A two-dimensional crystal of SnZrF$_{6}$ (space group No. 13) (2 layers) was studied in rev-vdW-DF2, where its average nearest-neighbor distance ⟨d$_{NN}$⟩ equals 2.088 Å, its thickness between the outermost atoms equals 9.811 Å and its average spacing between neighboring layers equals 5.255 Å.
A (110) film of CoHf (about 9 Å thick, with Sn for the outermost Hf) was studied in DFT (PBEsol), where its average nearest-neighbor distance ⟨d$_{NN}$⟩ equals 2.585 Å, its thickness between the outermost atoms equals 6.657 Å and its first-neighbor distance from a substitutional site to the film's host atoms equals 2.705 Å.
The (001) face of Na$_{4}$IrO$_{4}$ (space group No. 87) (7.0 Å film) was studied in DFT (PBEsol), where its average nearest-neighbor distance ⟨d$_{NN}$⟩ equals 2.077 Å, its film thickness t from the outermost nuclear positions equals 4.742 Å and its closest atom–atom distance equals 1.914 Å.
The (100) face of ordered Mg$_{0.5}$Zn$_{0.5}$O (space group No. 65) (11.8 Å film) was studied in DFT (PBE), where its average nearest-neighbor distance ⟨d$_{NN}$⟩ equals 1.935 Å, its film thickness t from the outermost nuclear positions equals 10.79 Å and its closest atom–atom distance equals 1.911 Å.
The (100) face of Cu$_{2}$NiSn (space group No. 31) (4.3 Å film) was studied in DFT (PBEsol), where its average nearest-neighbor distance ⟨d$_{NN}$⟩ equals 2.510 Å, its film thickness t from the outermost nuclear positions equals 2.612 Å and its closest atom–atom distance equals 2.453 Å.
Within DFT (PBEsol), the (100) face of LaYV$_{2}$O$_{8}$ (space group No. 119) (10.9 Å film) is found to have an average nearest-neighbor distance ⟨d$_{NN}$⟩ of 1.809 Å, a film thickness t from the outermost nuclear positions of 9.826 Å and a closest atom–atom distance of 1.655 Å.
The (110) face of Ru$_{2}$PtNi$_{2}$Al$_{5}$ (space group No. 123) (8.5 Å film) was studied in r2SCAN meta-GGA, where its average nearest-neighbor distance ⟨d$_{NN}$⟩ equals 2.482 Å, its film thickness t from the outermost nuclear positions equals 6.537 Å and its closest atom–atom distance equals 2.351 Å.
Within DFT (PBEsol), the (11$\bar{2}$0) face of Ga$_{2}$AlBAs$_{4}$ (space group No. 156) (9.6 Å film) is found to have an average nearest-neighbor distance ⟨d$_{NN}$⟩ of 2.283 Å, a film thickness t from the outermost nuclear positions of 8.490 Å and a closest atom–atom distance of 2.006 Å.
The (010) face of marcasite FeTe$_{2}$ (12.3 Å film) was studied in DFT (PBEsol) (remark: doubtful), where its average nearest-neighbor distance ⟨d$_{NN}$⟩ equals 2.472 Å, its film thickness t from the outermost nuclear positions equals 11.17 Å and its closest atom–atom distance equals 2.391 Å.
Within PBE+D3(BJ), a two-dimensional crystal of Sb$_{2}$Se$_{2}$Te (space group No. 160) (2 layers) is found to have an average nearest-neighbor distance ⟨d$_{NN}$⟩ of 2.909 Å, a thickness between the outermost atoms of 16.55 Å and an average spacing between neighboring layers of 9.585 Å.
Within PBE+D3(BJ), a two-dimensional crystal of PbSiN$_{2}$ (space group No. 156) (1 layer) is found to have an average nearest-neighbor distance ⟨d$_{NN}$⟩ of 1.892 Å, a thickness between the outermost atoms of 3.507 Å and a lattice parameter a of 3.126 Å.
The (11$\bar{2}$0) face of ordered Mg$_{0.5}$Zn$_{0.5}$Se (space group No. 160) (4.1 Å film) was studied in DFT (PBE), where its average nearest-neighbor distance ⟨d$_{NN}$⟩ equals 2.427 Å, its film thickness t from the outermost nuclear positions equals 2.564 Å and its closest atom–atom distance equals 2.394 Å.
The (010) face of Mg$_{2}$Bi (space group No. 38) (5.3 Å film) was studied in DFT (PBEsol), where its average nearest-neighbor distance ⟨d$_{NN}$⟩ equals 3.017 Å, its film thickness t from the outermost nuclear positions equals 3.495 Å and its closest atom–atom distance equals 2.961 Å.
The (0001) surface of Pb3Sn (space group P63/mmc) (5.6 Å film) was studied in DFT (PBEsol), where its average nearest-neighbor distance ⟨d$_{NN}$⟩ equals 3.182 Å, its film thickness t from the outermost nuclear positions equals 2.630 Å and its closest atom–atom distance equals 3.182 Å.
The (001) surface of anatase HfO2 (space group I41/amd) (13.2 Å film) was studied in DFT (PBE), where its average nearest-neighbor distance ⟨d$_{NN}$⟩ equals 2.068 Å, its film thickness t from the outermost nuclear positions equals 11.61 Å and its closest atom–atom distance equals 2.061 Å.
Within DFT (PBEsol), the (110) face of AlSb (space group No. 216) (10.9 Å film) is found to have an average nearest-neighbor distance ⟨d$_{NN}$⟩ of 2.652 Å, a film thickness t from the outermost nuclear positions of 9.211 Å and a closest atom–atom distance of 2.631 Å.
Within r2SCAN meta-GGA, the (001) surface of rutile SnO2 (space group P42/mnm) (8.0 Å film) is found to have an average nearest-neighbor distance ⟨d$_{NN}$⟩ of 2.004 Å, a film thickness t from the outermost nuclear positions of 6.615 Å and a closest atom–atom distance of 1.962 Å.
Within r2SCAN+D3(BJ), a two-dimensional crystal of GeAsSe (space group No. 52) (2 layers) is found to have an average nearest-neighbor distance ⟨d$_{NN}$⟩ of 2.391 Å, a thickness between the outermost atoms of 9.364 Å and an average spacing between neighboring layers of 5.997 Å.
The (010) face of ordered W$_{0.25}$Mo$_{0.75}$ (space group No. 65) (4.4 Å film) was studied in DFT (PBEsol), where its average nearest-neighbor distance ⟨d$_{NN}$⟩ equals 2.548 Å, its film thickness t from the outermost nuclear positions equals 2.055 Å and its closest atom–atom distance equals 2.507 Å.
The (11-20) surface of Au3AgIn (space group P3m1) (9.2 Å film) was studied in DFT (PBE), where its average nearest-neighbor distance ⟨d$_{NN}$⟩ equals 2.788 Å, its film thickness t from the outermost nuclear positions equals 6.976 Å and its closest atom–atom distance equals 2.746 Å.
The (100) surface of MgPb (space group Pmma) (8.0 Å film) was studied in DFT (PBEsol), where its average nearest-neighbor distance ⟨d$_{NN}$⟩ equals 3.168 Å, its film thickness t from the outermost nuclear positions equals 5.267 Å and its closest atom–atom distance equals 3.164 Å.
The (010) face of NbW (space group No. 67) (9.1 Å film) was studied in DFT (PBE), where its average nearest-neighbor distance ⟨d$_{NN}$⟩ equals 2.744 Å, its film thickness t from the outermost nuclear positions equals 6.891 Å and its closest atom–atom distance equals 2.700 Å.
The (101) face of Hf$_{2}$Si (space group No. 140) (10.0 Å film) was studied in DFT-LDA, where its average nearest-neighbor distance ⟨d$_{NN}$⟩ equals 2.671 Å, its film thickness t from the outermost nuclear positions equals 8.470 Å and its closest atom–atom distance equals 2.579 Å.
The (110) face of rock-salt ZrN (space group No. 225) (8.1 Å film) was studied in DFT (PBEsol), where its average nearest-neighbor distance ⟨d$_{NN}$⟩ equals 2.177 Å, its film thickness t from the outermost nuclear positions equals 6.269 Å and its closest atom–atom distance equals 2.147 Å.
The (11$\bar{2}$0) face of Ti$_{2}$CO (space group No. 166) (7.5 Å film) was studied in DFT (PBEsol), where its average nearest-neighbor distance ⟨d$_{NN}$⟩ equals 2.039 Å, its film thickness t from the outermost nuclear positions equals 6.094 Å and its closest atom–atom distance equals 2.002 Å.
Within DFT (PBE), the (110) face of zinc-blende GaAs (16.3 Å film) is found to have an average nearest-neighbor distance ⟨d$_{NN}$⟩ of 2.486 Å, a film thickness t from the outermost nuclear positions of 14.76 Å and a closest atom–atom distance of 2.466 Å.
Within DFT (PBEsol), the (100) surface of CoNiCu (space group Imm2) (4.9 Å film) is found to have an average nearest-neighbor distance ⟨d$_{NN}$⟩ of 2.364 Å, a film thickness t from the outermost nuclear positions of 3.819 Å and a closest atom–atom distance of 2.309 Å.
The (11$\bar{2}$0) face of hexagonal MnSb (8.2 Å film) was studied in DFT (PBE), where its average nearest-neighbor distance ⟨d$_{NN}$⟩ equals 2.697 Å, its film thickness t from the outermost nuclear positions equals 6.310 Å and its closest atom–atom distance equals 2.684 Å.
Within DFT (PBE), the (010) face of Ti$_{5}$CN$_{4}$ (space group No. 71) (8.5 Å film) is found to have an average nearest-neighbor distance ⟨d$_{NN}$⟩ of 2.045 Å, a film thickness t from the outermost nuclear positions of 6.543 Å and a closest atom–atom distance of 1.952 Å.
Within DFT (PBEsol), the (11$\bar{2}$0) face of NiAgAl$_{2}$ (space group No. 166) (7.0 Å film) is found to have an average nearest-neighbor distance ⟨d$_{NN}$⟩ of 2.493 Å, a film thickness t from the outermost nuclear positions of 5.837 Å and a closest atom–atom distance of 2.336 Å.
Within DFT (PBE), the (110) face of ordered KBr$_{0.5}$I$_{0.5}$ (space group No. 123) (14.8 Å film) is found to have an average nearest-neighbor distance ⟨d$_{NN}$⟩ of 3.509 Å, a film thickness t from the outermost nuclear positions of 12.48 Å and a closest atom–atom distance of 3.375 Å.
Within DFT (PBEsol), the (110) face of Fe$_{2}$PtPd (space group No. 47) (6.5 Å film) is found to have an average nearest-neighbor distance ⟨d$_{NN}$⟩ of 2.596 Å, a film thickness t from the outermost nuclear positions of 4.365 Å and a closest atom–atom distance of 2.582 Å.